rev-vdW-DF2 gives a tetragonal In2GaAs3(1 0 0) slab [No. 119] (8.3 Å thick film) (remark: doubtful: it includes the strain energy of another functional's geometry) a surface energy of 0.60 J/m².